Task: estimate the HISS+SOC result for a (110)-oriented film of LaYInGa (approximately 8 Å thick, with Pb on the outermost In sites).
Answer: density of states N(E) averaged over approximately E$_F$ ± 0.2 eV 0.564 states/eV per atom

Q: What does DFT-r2SCAN give for the (10-10) surface of Cu5Si in P-62m (15.2 Å film)?
A: The density of states N(E) averaged over approximately E$_F$ ± 0.2 eV is 0.337 states/eV per atom.

Q: What does DFT-r2SCAN give for BaAu$_2$SnSb(100) surface in I$\bar{4}$m2 (9.4 Å thick layer)?
A: The density of states N(E) averaged over approximately E$_F$ ± 0.2 eV is 0.454 states/eV per atom.

Q: What does DFT-r2SCAN give for ordered Si$_{0.5}$Sn$_{0.5}$(001) surface in I2$_1$3 (hydrogen-terminated film, 10.7 Å thick)?
A: The density of states N(E) averaged over approximately E$_F$ ± 0.2 eV is 0.096 states/eV per atom and the E$_{surf}$ with the bulk solid and H$_2$ molecules as reference states is 0.001 J/m².

Task: estimate the r2SCAN+SOC result for the (001) surface of Zr2VN2 in C2/m (11.0 Å film).
Answer: density of states N(E) averaged over approximately E$_F$ ± 0.2 eV 0.480 states/eV per atom and largest absolute orbital contribution to an atom's magnetic moment 0.041 μB

Task: estimate the DFT-PBEsol result for IrCu$_3$ in P4/nmm.
Answer: density of states N(E) averaged over approximately E$_F$ ± 0.2 eV 0.433 states/eV per atom, G$_H$ 89.25 GPa, Hill-averaged Young's modulus 233.2 GPa, stiffness matrix element C11 341.9 GPa, stiffness matrix element C12 139.4 GPa and stiffness matrix element C13 169.1 GPa

Task: estimate the DFT-HSE06 result for a (100) film of Pd2In3 (about 11 Å thick, with Mg for the outermost In).
Answer: density of states N(E) averaged over approximately E$_F$ ± 0.2 eV 0.292 states/eV per atom

Task: estimate the DFT-PBEsol result for Ti$_6$MoCu(100) surface in I4/mmm (6.4 Å thick layer).
Answer: density of states N(E) averaged over approximately E$_F$ ± 0.2 eV 1.296 states/eV per atom

Q: What does DFT (LDA) give for Ti$_4$CuGa$_5$ in P4/m?
A: The density of states N(E) averaged over approximately E$_F$ ± 0.2 eV is 0.638 states/eV per atom.

Task: estimate the BLYP result for the (110) surface of V3Mn in Fm-3m (4.1 Å film).
Answer: density of states N(E) averaged over approximately E$_F$ ± 0.2 eV 1.256 states/eV per atom

Task: estimate the DFT-r2SCAN result for a (110)-oriented film of PdNi$_4$ (~8 Å thick ({210} of the parent cubic lattice), outermost Ni replaced by Pt).
Answer: density of states N(E) averaged over approximately E$_F$ ± 0.2 eV 1.119 states/eV per atom, spin polarization near E$_F$ -70.26 % and highest spin moment of any atom 0.969 μB

Task: estimate the DFT (LDA) result for the (100) surface of U2Co2Al in P4/mbm (3.5 Å film).
Answer: density of states N(E) averaged over approximately E$_F$ ± 0.2 eV 2.140 states/eV per atom, spin polarization near E$_F$ 24.49 % and highest spin moment of any atom 0.535 μB

Q: What does DFT-HSE06 give for the (110) surface of Pt2Ni8Ga in C2/m (6.9 Å film)?
A: The density of states N(E) averaged over approximately E$_F$ ± 0.2 eV is 0.255 states/eV per atom, the spin polarization near E$_F$ is -7.06 % and the highest spin moment of any atom is 1.034 μB.

Task: estimate the DFT-PBEsol result for ScAlGe in I4/mmm.
Answer: density of states N(E) averaged over approximately E$_F$ ± 0.2 eV 0.405 states/eV per atom

Task: estimate the AM05 result for a (100)-oriented film of Zn$_2$InAl$_2$ (film thickness ~10 Å, plane indexed on the ordered lattice, Sn replacing the outermost In atoms) (remark: doubtful).
Answer: density of states N(E) averaged over approximately E$_F$ ± 0.2 eV 0.438 states/eV per atom

Task: estimate the r2SCAN+rVV10 result for Hf$_3$Ir$_2$RhAl$_3$(10$\bar{1}$0) surface in P$\bar{6}$2m (18.6 Å thick layer).
Answer: density of states N(E) averaged over approximately E$_F$ ± 0.2 eV 0.574 states/eV per atom